Simulation summary

CuAs2O6 (space group C2/m) (at 300 K) was studied in r²SCAN, where its frequency ω at which the normalized cumulative κ_L of 100 nm grains reaches 50% equals 119 1/cm and its frequency ω at which the normalized cumulative κ_L of 100 nm grains reaches 90% equals 356 1/cm. Sr₃MgGe₂ (space group Ibam, no. 72) (evaluated at temperature T = 600 K) was studied in r²SCAN, where its frequency ω at which the normalized cumulative κ_L of 100 nm grains reaches 50% equals 42 1/cm and its frequency ω at which the normalized cumulative κ_L of 100 nm grains reaches 90% equals 129 1/cm. magnesioferrite (magnesium ferrite) (evaluated at temperature T = 600 K) was studied in r²SCAN+U, where its frequency ω at which the normalized cumulative κ_L of 100 nm grains reaches 50% equals 97 1/cm and its frequency ω at which the normalized cumulative κ_L of 100 nm grains reaches 90% equals 276 1/cm. Within r²SCAN, Ca₂InVO₆ (space group P2₁/c, no. 14) (evaluated at temperature T = 300 K) is found to have a frequency ω at which the normalized cumulative κ_L of 100 nm grains reaches 50% of 85 1/cm and a frequency ω at which the normalized cumulative κ_L of 100 nm grains reaches 90% of 250 1/cm. ScSnNbO6 (space group P42nm) (at 600 K) was studied in r²SCAN, where its frequency ω at which the normalized cumulative κ_L of 100 nm grains reaches 50% equals 99 1/cm and its frequency ω at which the normalized cumulative κ_L of 100 nm grains reaches 90% equals 253 1/cm. Within r²SCAN+U, FeInF₆ (space group P-31c, no. 163) (evaluated at temperature T = 600 K) is found to have a frequency ω at which the normalized cumulative κ_L of 100 nm grains reaches 50% of 57 1/cm and a frequency ω at which the normalized cumulative κ_L of 100 nm grains reaches 90% of 220 1/cm. Within r²SCAN+rVV10, BaCa3Se4 (space group P4/mmm) (at 300 K) is found to have a frequency ω at which the normalized cumulative κ_L of 100 nm grains reaches 50% of 76 1/cm and a frequency ω at which the normalized cumulative κ_L of 100 nm grains reaches 90% of 114 1/cm. ErNbO₄ (erbium niobate) (space group C2/c, no. 15) (evaluated at temperature T = 600 K) was studied in r²SCAN, where its frequency ω at which the normalized cumulative κ_L of 100 nm grains reaches 50% equals 82 1/cm and its frequency ω at which the normalized cumulative κ_L of 100 nm grains reaches 90% equals 410 1/cm. Ta₂Co₂GaSb (space group I-42d, no. 122) (evaluated at temperature T = 300 K) was studied in r²SCAN, where its frequency ω at which the normalized cumulative κ_L of 100 nm grains reaches 50% equals 87 1/cm and its frequency ω at which the normalized cumulative κ_L of 100 nm grains reaches 90% equals 176 1/cm. GaS₂ (space group P-1, no. 2) (evaluated at temperature T = 600 K) was studied in r²SCAN+rVV10, where its frequency ω at which the normalized cumulative κ_L of 100 nm grains reaches 50% equals 60 1/cm and its frequency ω at which the normalized cumulative κ_L of 100 nm grains reaches 90% equals 142 1/cm. Within r²SCAN+rVV10, AgMg₂InSe₄ (space group I-42m, no. 121) (evaluated at temperature T = 300 K) is found to have a frequency ω at which the normalized cumulative κ_L of 100 nm grains reaches 50% of 47 1/cm and a frequency ω at which the normalized cumulative κ_L of 100 nm grains reaches 90% of 103 1/cm. Na₃La₉O₃(BO₃)₈ (space group P-62m, no. 189) (evaluated at temperature T = 600 K) was studied in r²SCAN, where its frequency ω at which the normalized cumulative κ_L of 100 nm grains reaches 50% equals 55 1/cm and its frequency ω at which the normalized cumulative κ_L of 100 nm grains reaches 90% equals 341 1/cm. Sr2Mn3O8 (space group C2/m) (at 300 K) was studied in r²SCAN+U, where its frequency ω at which the normalized cumulative κ_L of 100 nm grains reaches 50% equals 92 1/cm and its frequency ω at which the normalized cumulative κ_L of 100 nm grains reaches 90% equals 258 1/cm. ScPSe4 (space group C2/m) (at 600 K) was studied in r²SCAN+rVV10, where its frequency ω at which the normalized cumulative κ_L of 100 nm grains reaches 50% equals 41 1/cm and its frequency ω at which the normalized cumulative κ_L of 100 nm grains reaches 90% equals 134 1/cm. GdS₂ (gadolinium disulfide) (space group P2₁/c, no. 14) (evaluated at temperature T = 600 K) was studied in r²SCAN, where its frequency ω at which the normalized cumulative κ_L of 100 nm grains reaches 50% equals 60 1/cm and its frequency ω at which the normalized cumulative κ_L of 100 nm grains reaches 90% equals 148 1/cm. Na₃LiZnTeO₆ (space group C2, no. 5) (evaluated at temperature T = 300 K) was studied in r²SCAN, where its frequency ω at which the normalized cumulative κ_L of 100 nm grains reaches 50% equals 82 1/cm and its frequency ω at which the normalized cumulative κ_L of 100 nm grains reaches 90% equals 215 1/cm. YSGG (YSGG) (evaluated at temperature T = 600 K) was studied in r²SCAN, where its frequency ω at which the normalized cumulative κ_L of 100 nm grains reaches 50% equals 63 1/cm and its frequency ω at which the normalized cumulative κ_L of 100 nm grains reaches 90% equals 199 1/cm. SrNbO₃ (space group Pnma, no. 62) (evaluated at temperature T = 600 K) was studied in r²SCAN, where its frequency ω at which the normalized cumulative κ_L of 100 nm grains reaches 50% equals 168 1/cm and its frequency ω at which the normalized cumulative κ_L of 100 nm grains reaches 90% equals 436 1/cm. Sr3CaO4 (space group Cmmm) (at 300 K) was studied in r²SCAN, where its frequency ω at which the normalized cumulative κ_L of 100 nm grains reaches 50% equals 91 1/cm and its frequency ω at which the normalized cumulative κ_L of 100 nm grains reaches 90% equals 215 1/cm. Within r²SCAN+rVV10, TaS₄ (space group C2/c, no. 15) (evaluated at temperature T = 300 K) is found to have a frequency ω at which the normalized cumulative κ_L of 100 nm grains reaches 50% of 54 1/cm and a frequency ω at which the normalized cumulative κ_L of 100 nm grains reaches 90% of 114 1/cm. half-Heusler HfIrSb (evaluated at temperature T = 300 K) was studied in r²SCAN, where its frequency ω at which the normalized cumulative κ_L of 100 nm grains reaches 50% equals 98 1/cm and its frequency ω at which the normalized cumulative κ_L of 100 nm grains reaches 90% equals 151 1/cm. InSe (space group Pnnm) (at 600 K) was studied in r²SCAN+rVV10, where its frequency ω at which the normalized cumulative κ_L of 100 nm grains reaches 50% equals 39 1/cm and its frequency ω at which the normalized cumulative κ_L of 100 nm grains reaches 90% equals 89 1/cm. Mg₈Mn₃O₁₁ (space group R-3m, no. 166) (evaluated at temperature T = 300 K) was studied in r²SCAN+U, where its frequency ω at which the normalized cumulative κ_L of 100 nm grains reaches 50% equals 213 1/cm and its frequency ω at which the normalized cumulative κ_L of 100 nm grains reaches 90% equals 378 1/cm. Within r²SCAN+rVV10, Ba₃TiS₅ (space group I4/mcm, no. 140) (evaluated at temperature T = 300 K) is found to have a frequency ω at which the normalized cumulative κ_L of 100 nm grains reaches 50% of 49 1/cm and a frequency ω at which the normalized cumulative κ_L of 100 nm grains reaches 90% of 185 1/cm.